- bare Ru(0001), reaction Cu(dmap)2 → Cu(dmap)* + dmap* (Cu(dmap)2 = bis(1-dimethylamino-2-propoxo)copper), 1.57 nm² cell: rev-vdW-DF2//r2SCAN+rVV10 (remark: r2SCAN+rVV10 missed its lab check on barriers; a higher saddle may lie on the way) TS energy relative to separated reactants -2.88 eV
- bare amorphous HfO2, reaction Ru(tmm)(CO)3 → Ru(tmm)(CO)2* + CO (Ru(tmm)(CO)3 = tricarbonyl(trimethylenemethane)ruthenium) at a full inhibitor layer of (dimethylamino)trimethylsilane (bound by SiMe3(NMe2) → SiC3H9* + C2H6N*; 0.8 per nm²), 1.19 nm² cell, gas at 10 Pa: transition-state theory on rev-vdW-DF2//r2SCAN+rVV10 (remark: not checked against measurements; one patch of a glass that a learned potential made; with estimated vibrations) Arrhenius activation energy of the reaction from the adsorbed state at 250 °C 1.76 eV, log10 of the forward rate constant from the adsorbed state (s⁻¹) at 250 °C -3.9, log10 of the backward rate constant (s⁻¹) at 250 °C 8.6, log10 of the fraction of impinging molecules that react at 250 °C -13.9
- bare TiN(100) slab, diethylzinc adsorbed on a full inhibitor layer of butanethiol (bound by BuSH → C4H9S* + ½ H2; 5.6 per nm²), less one molecule per cell,, surface cell area 1.78 nm²: r2SCAN+rVV10 (remark: the reference layer relaxed to a lower form) minimum interatomic distance between Zn of the adsorbed molecule and H of the inhibitor layer 2.72 Å, z-position of the precursor Zn relative to the top heavy atom of the undisturbed layer 1.6 Å, net Bader charge of the adsorbed molecule 0.00 e
- bare W(110) slab, inhibitor layer of (dimethylamino)dimethyl(3,3,3-trifluoropropyl)silane (bound by SiMe2(C2H4CF3)(NMe2) → SiC6H13NF3* + CH3*), surface cell area 1.48 nm²: RPBE//r2SCAN+rVV10 (remark: r2SCAN+rVV10 missed its lab check on layers' densities and losses; this form may be reached only by further steps) differential reaction energy per molecule between coverages of 0 and 0.7 nm⁻² -0.45 eV
- (101)-oriented α-cristobalite SiO2 with single ≡Si–OH groups at a surface concentration of 4.9 nm⁻², tricarbonyl(trimethylenemethane)ruthenium adsorbed, 1.63 nm² supercell, gas pressure 10 Pa: transition-state theory on ωB97M-V//r2SCAN+rVV10 (remark: not checked against measurements) log10 θ_mol,eq (fractional, non-reactive) at 250 °C -7.9
- bare Cu(111) slab, reaction Mn(iPr-amd)2 → C16H33MnN4* + H* (by C-H scission; Mn(iPr-amd)2 = bis(N,N'-diisopropylacetamidinato)manganese), 1.48 nm² supercell, gas pressure 10 Pa: transition-state theory on r2SCAN+rVV10 (remark: this method missed its lab check on sticking probabilities; assumes that the H is carried off; crowded by its periodic images; the adsorbed molecule has a nearly broken bond; with estimated vibrations) lg(r_net / s⁻¹) per site, competing pathways excluded, T = 150 °C 3.1, lg(r_net / s⁻¹) per site, competing pathways excluded, T = 250 °C 4.1, lg(r_net / s⁻¹) per site, competing pathways excluded, T = 350 °C 4.1, lg(r_net / s⁻¹) per site, competing pathways excluded, T = 450 °C 4.0
- β-Si3N4(0001) with 6.0 OH and 6.0 NH per nm², carrying the product of Mo(cht)(CO)3 → Mo(cht)(CO)2* + CO, reaction Mo(cht)(CO)2* + H2 → Mo(cht)(CO)(H2)* + CO, surface cell area 1.50 nm²: optB88-vdW//r2SCAN+rVV10 (remark: not checked against measurements; the precursor's own reaction is doubtful; the slab has a lower form) reaction energy from the separated reactants to the adsorbed products 1.40 eV, energy of the separated products relative to the separated reactants 1.50 eV, byproduct desorption energy, E_des 0.10 eV
- amorphous Al2O3 film surface with an areal OH density of 7.2/nm², MoCl5 adsorbed on a full inhibitor layer of octylphosphonic acid (bound by OctPO3H2 → OctPO3H2*; 4.5 per nm²), less one molecule per cell,, surface cell area 1.11 nm²: transition-state theory on optB88-vdW//r2SCAN+rVV10 (remark: not checked against measurements; one patch of a glass that a learned potential made; the reference layer relaxed to a lower form; the slab has a lower form; with estimated vibrations) activation energy for molecular desorption from the Arrhenius equation at 400 °C 1.12 eV, base-10 logarithm of the rate constant for desorption of the intact molecule in s⁻¹ at 250 °C 5.7, base-10 logarithm of the rate constant for desorption of the intact molecule in s⁻¹ at 400 °C 8.1, base-10 logarithm of the rate constant for desorption of the intact molecule in s⁻¹ at 550 °C 9.6